DFT results

According to optB88-vdW//rev-vdW-DF2, adsorbed H atom on Si-precovered Ru(0001), Si precoverage 12.6 × 10¹⁴ cm⁻² (A = 1.59 nm²) (remark: the same calculation in rev-vdW-DF2 missed its lab check on clean surfaces; an adsorbed state may be short-lived; the layer has a lower arrangement that the search missed; the search may have missed a lower arrangement of the layer; the clean surface's cell may differ in width) has an E_ads − E_ads(clean surface), positive if weaker of 0.00 eV.
At the PBEsol on r2SCAN geometries level, iron diffusion by exchange with a vacancy in MoP (molybdenum phosphide) (P-6m2) (occupying the Mo lattice site, associated with a missing Mo atom) (remark: the same calculation in r2SCAN missed its lab check) shows an activation energy of diffusion at a fixed vacancy concentration of 3.85 eV.
According to r²SCAN, Co migration by the vacancy mechanism in TiSi2 (Cmcm) (on Si's site, paired with a vacancy of Si, axes a < c < b) (remark: not checked against measurements; activation energies built on it missed their lab check) has a migration energy in the (010) plane of 1.01 eV, an upper-bound activation energy for migration in three dimensions of 2.17 eV and a highest transition-state energy among the impurity hops, referenced to the ground-state impurity–vacancy complex of 1.01 eV.
According to LAK with a full core hole on r2SCAN geometries, an O atom (neighbours Ga at 1.93 Å (which has 5 O), Ga at 1.97 Å (4 O), Zn at 2.05 Å (5 O), In at 2.19 Å (5 O)) in amorphous InGaZnO4 of low density (5.24 g/cm³) (defect-free, quenched sample 1, 1 eV broadening, energy scale calibrated to ZnO's measured peak) (remark: such values missed their lab check; a learned potential made the glass) has a X-ray absorption onset E_onset at the O K edge (0.25 Mb criterion) of 532.37 eV, an O K-edge XAS centroid (528–548 eV) of 538.92 eV, an O K-edge XAS peak position (1st of 2 peaks) of 533.9 eV and an O K-edge NEXAFS peak energy (2nd peak out of 2) of 539.8 eV.
According to HSE06 at r2SCAN's lattice, the (As_Si–C_i) defect complex in 4H-silicon carbide (4H polytype, charge -1, C1 symmetry, local vibrational mode: the highest of 2, mainly a stretch of C-C) has a harmonic wavenumber of 1372 1/cm.
At the HSE06 level, interstitial Cl near the interface of HfO2/SiO2 on Si(001) (model 2) (1.7 Å into the amorphous SiO2 from interface 4, the lower (001) face of Si against SiO2, bonded to 1 Si at charge +1, bonded to 1 Hf + 1 Si at charge -1) (remark: one site in one model; its rebonding leaves an atom further out short of a bond; not converged with the cell's size; this method missed its lab check) shows a vertical (Franck–Condon) transition level from charge state 0 to +1, above E_V of Si of 0.11 eV, an E(q = +1, geometry of q = 0) − E(q = +1, relaxed geometry) of 0.15 eV and a mass-weighted displacement ΔQ between charge states +1 and 0 of 2.2 amu^½ Å.
According to DD-r2SCAN + one-dimensional multiphonon theory with HSE06 coupling, Ta_Ti in rutile titania (net spin moment: 0 μB for charge +1, 1 μB for charge 0) (remark: depends on the cell's size; other routes probably dominate; such values missed their lab check badly, and real capture can be far faster) has a direct multiphonon electron capture cross-section at 300 K, charge state +1 of 6.4e-15 cm².
At the RPBE on r2SCAN+rVV10 geometries level, an MFM capacitor at 0 V (ferroelectric: Pca21 Hf0.5Zr0.5O2 (111), both electrodes: Rh (111)) (6 cation planes thick, ordered alloy, fcc Rh strained to fit the film, abrupt single-domain model, polarization counted from cubic fluorite, polarized from bottom to top, with one O vacancy just under cation plane 3 from the bottom (by its place in the cubic fluorite), on a site that is threefold in the bulk, one per 45 Å², neutral cell) (remark: not checked against measurements; includes a local reversal of the film's polarization; the defect may be spread over several sites; includes a change in the film far from the defect; includes a slide or shear of the stack; includes the electrode's rearranging) shows a defect formation energy of the vacancy (chemical potential from O2 at 0 K, no correction applied) of 3.88 eV.